Computed values

When a Ti atom (bonded to 4 N at 2.04 to 2.14 Å and 1 O at 2.23 Å; 3.3 Å from the defect's centre; in the electrode's outer plane) at Al on N's site (2.4 Å into the monoclinic ZrO2(010) from the electrode's outer plane) in a stack of monoclinic ZrO₂(010) sandwiched between TiN(001) electrodes is calculated with DFT (r2SCAN) (remark: one small model of the interface; the stack has a lower, rebuilt form; includes a wider rearrangement of the stack; atoms move off their sites; the stack's own moments are left out), the Ti Bader charge (ground state) is 1.56 e.
We ran DD-r2SCAN on Na_Zn–Hᵢ in zincblende ZnS (lowest-energy configuration for each charge state) (remark: not checked against measurements) and found that its defect relaxation volume for q = 0 is 15.3 Å³, its dE_f/dε for biaxial strain in the (001) plane, tension positive, q = 0 is -61 meV/%, its rate of change of the formation energy with uniaxial-stress tensile strain along [110], q = 0, lowest value over orientations is -51 meV/% and its strain derivative of the defect formation energy for uniaxial stress along [110] (tensile strain positive), charge state 0, maximum over defect orientations is -12 meV/%.
We ran ωB97X-D3(BJ) on the transition state of the gas-phase protolysis AlH(CH3)2 + PH3 → AlH(CH3)(PH2) + CH4 (singlet path) and found that its length of the Al-C bond being cleaved is 2.10 Å, its MBO of the breaking Al–C bond is 0.67, its length of the H-P bond being cleaved is 1.77 Å, its MBO of the breaking H–P bond is 0.45, its incipient Al–P bond distance is 2.49 Å and its Mayer bond order of the developing aluminum–phosphorus bond is 0.54.
We ran r2SCAN+rVV10 on monoclinic (P21/c) HfO2 with Y on 6.25% of the cation sites and compensating vacancies on 1.56% of the O sites (clamped to the polar phase's (001) plane at -1% biaxial strain, in its own lowest orientation, one quasi-random Hf30Y2O63 cell) (remark: not checked against measurements) and found that its relative energy (polar Pca2_1 film = 0) is -24.0 meV per formula unit.
When a Cl atom (bonded to Al; one of 3 alike) of intact adsorbed AlCl3 on α-cristobalite SiO₂(101) surface carrying 4.9 Si-H per nm² (at a coverage of 0.61/nm²) is calculated with r2SCAN on r2SCAN+rVV10 geometries, the Cl Bader charge (ground state) is -0.80 e, the net Bader charge of the core-ionized chlorine atom, core-hole charge included is 0.03 e, the screening electrons gained by the adsorbate with the core hole (Bader count, which overstates charge transfer) is 0.08 and the max–min spread in initial-state Cl 2p3/2 chemical shifts among like atoms is 0.07 eV.
When the dissociation of adsorbed CH₃CH₂CH₂CH₂ into adsorbed CH₃CH₂CH₂CH and H on Rh(100) is calculated with optB88-vdW//rev-vdW-DF2 (remark: the same calculation in rev-vdW-DF2 missed its lab check), the transition-state energy relative to the adsorbed reactant is 0.37 eV.
When the 12 non-hydroxyl O atoms (those within 4 Å of the defect) at interstitial H (charge -1; as a hydroxyl; nearest metals Ga at 2.5 Å, In at 2.7 Å, In at 3.0 Å, Ga at 3.1 Å and Zn at 3.1 Å) in amorphous indium gallium zinc oxide with an atomic ratio of In:Ga:Zn = 1:2:1 is calculated with DFT (r2SCAN) (remark: not checked against measurements; a learned potential made the glass; it may ionize in a larger cell; metals trap two of the electrons, and in HSE06 such forms are almost never as stable as charge +1; without the cell's charged background, about 0.2 eV higher per unit of positive charge), the average initial-state O 1s core-level binding energy shift relative to the same atoms in the defect-free structure is 0.02 eV.
When an H-occupied O vacancy in amorphous In-Mg oxide with In:Mg = 5:1 (site mean, EF set to the CBM, μ values = ½E(O₂) and ½E(H₂)) is calculated with DD-PBE0 (remark: a learned potential made the glass; not checked against measurements), the energy of formation for charge state +1 is 3.01 eV.
We ran ωB97M-V//r2SCAN+rVV10 on EtSH adsorbed on bare diamond(100), with symmetric dimers (2×1) (coverage 0.99 per nm², reacted: split into C2H5S (on C) and H (on C), 1 S-H bond opened) (remark: the same calculation in r2SCAN+rVV10 missed its lab check; other products may be lower) and found that its ΔE_ads, reactive, from the gas phase (exothermic < 0) is -3.85 eV.
When gas-phase N₂⁺ formation via e⁻ + Cr(CO)₄(N₂) → Cr(CO)₄ + N₂⁺ + 2e⁻ is calculated with ωB97M-V//ωB97X-D3(BJ), the thermochemical reaction threshold ΔE(0 K) is 16.75 eV.
When P on Ti's site in amorphous Ti42Si8N50 (mean over sites) is calculated with RPBE on r2SCAN geometries (remark: not checked against measurements; a learned potential made the glass; some hops differ from the host atom's; sites were chosen for an easy hop of the host's atom), the energy gained on bringing a Ti vacancy from far away to a neighbouring site is 0.86 eV.
We ran harmonic transition-state theory on optB88-vdW//rev-vdW-DF2 on the reaction CH2NH* → CH2* + NH* on Si-terminated HfSi(210) (axes b < c < a) (remark: the same calculation in rev-vdW-DF2 missed its lab check on barriers) and found that its log10 of the forward rate coefficient in s⁻¹ at 200 °C is 1.5, its log10 of the forward rate coefficient in s⁻¹ at 300 °C is 3.7, its log10 of the forward rate coefficient in s⁻¹ at 400 °C is 5.2, its log10 of the reverse rate constant in s⁻¹ at 300 °C, per site at unit coverages is -7.0 and its log10 of the probability of reaction per surface impingement from the gas at 300 °C is 0.0.